SrCuIO₆ (R3) | r2SCAN meta-GGA (remark: the magnetic order is undecided) | total magnetic moment per atom 0.00 μB/atom
LiMn₄AsTe₃ (P222₁), transition: Néel | r2SCAN+rVV10 fit to orders | θCW (fit to energies of magnetic configurations) -2189 K | spin-wave bandwidth from exchange constants fitted to magnetic orderings 140 meV | spin-wave speed c from a spin model fitted to the energies of magnetic orderings 39.5 km s⁻¹
NbSn4 (P4/mmm) | r2SCAN meta-GGA | max. atomic moment 0.44 μ_B | volume magnetization μ0M 0.00 T | absolute value of the spin polarization at EF 0.0 % | energetic preference for ferromagnetism over the lowest-lying alternative ordering -24 meV per magnetic atom
AcThO2N (P3m1) | r2SCAN meta-GGA | total magnetic moment per atom 0.00 μB/atom
LaRh₆Si₄ (P6̄m2) | r2SCAN meta-GGA | elastic shear modulus 95 GPa | Young's modulus (Y) 248 GPa
spinel CoFe₂O₄ | r2SCAN+U | max. atomic moment 4.00 μ_B | volume magnetization μ0M 1.08 T | energetic preference for ferromagnetism over the lowest-lying alternative ordering -93.1 meV per magnetic atom; vs lab value: saturation magnetisation = 0.493 T (spinel)
Ba₆PdHg₃ (Immm) | r2SCAN meta-GGA | total magnetic moment per atom 0.05 μB/atom
KTlO₂ (R3̄m) | GGA-PBE | calculated electronic band gap 0.88 eV
Li₃FeO₄ (P2/c) | r2SCANh | max. atomic moment 2.39 μ_B | volume magnetization μ0M 0.00 T | energetic preference for ferromagnetism over the lowest-lying alternative ordering -24 meV per magnetic atom
trilayer nickelate La₄Ni₃O₈ | r2SCAN+rVV10 (remark: the magnetic order is undecided) | max. atomic moment 0.76 μ_B | volume magnetization μ0M 0.03 T | absolute value of the spin polarization at EF 35 % | energetic preference for ferromagnetism over the lowest-lying alternative ordering -3 meV per magnetic atom
Tl₃CrWCl₉ (R3m) | r2SCAN meta-GGA | max. atomic moment 2.54 μ_B | volume magnetization μ0M 0.00 T | energetic preference for ferromagnetism over the lowest-lying alternative ordering -205 meV per magnetic atom
Dy₂PdPt₃In₂ (R3m) | GGA-PBE (remark: 4f moments left out) | total magnetic moment per atom 0.00 μB/atom
NaIrGe (I4̄2m) | r2SCAN meta-GGA | total magnetic moment per atom 0.00 μB/atom
Ca₂Pt₃O₈ (R3̄m) | HSE06 hybrid DFT | calculated direct band gap 3.09 eV
1T-NbSe₂ | vdW-DF-cx | formation energy -0.85 eV per atom
HfAs₂O₇ (R3̄) | HSE06 hybrid DFT | calculated electronic band gap 6.23 eV
SrPa₂O₆ (C2/c) | HSE06 hybrid DFT | total magnetic moment per atom 0.00 μB/atom
ScZr2V2F15 (R3c) | r2SCAN+U | formation energy -3.77 eV per atom
LiCuGe (Fmmm) | r2SCAN meta-GGA | volume per atom 14.4 A^3/atom
PtGeI6 (R-3) | rev-vdW-DF2 | density 6.26 g/cm3 | energy above the lowest-energy combination of other phases 76 meV/atom
CaThF₆ (P6̄m2) | HSE06 hybrid DFT | calculated electronic band gap 7.66 eV
BaCo₂AsN (Cmcm) | a learned potential, which relaxed it where DFT didn't | equilibrium volume predicted by a machine-learned interatomic potential 15.85 A^3/atom | MLIP formation energy of the MLIP-relaxed structure -0.405 eV per atom | energy above the convex hull after relaxation with a machine-learned potential alone 122 meV/atom
RbAlMo₂O₈ (P3̄) | r2SCAN meta-GGA | volume per atom 16.5 A^3/atom
W₂NiIr₄Ga (I4/mmm) | r2SCAN meta-GGA | K0 294 GPa
Cs2WCl4F2 (I4/mmm) | HSE06 hybrid DFT | calculated electronic band gap 1.67 eV
CaSc₃SbTe₄ (P2₁/m) | r2SCAN meta-GGA | total magnetic moment per atom 0.00 μB/atom
K₂AgBi (Cmcm) | r2SCAN+rVV10 | K0 19 GPa
NbPtGe (Pnma) | GGA-PBE | volume per atom 16.3 A^3/atom
CdI2-type CoBr₂ | r2SCAN+rVV10 | max. atomic moment 2.58 μ_B | volume magnetization μ0M 0.00 T | energetic preference for ferromagnetism over the lowest-lying alternative ordering -4.6 meV per magnetic atom; vs lab value: ordered moment = 2.8 μB (hexagonal, for Co, neutron diffraction)
Ni₂Al₂Si (P3m1) | a calculation of the electrons' pair interaction (RPA screening on LDA's bands, with Morel-Anderson retardation) | effective Coulomb repulsion μ* at a phonon energy scale of 25 meV 0.07
Cs₂FeF₆ (I4/mmm) | HSE06 hybrid DFT | density 3.83 g/cm3
AgNiAsO₄ (R3̄) | r2SCAN+U | volume per atom 13.5 A^3/atom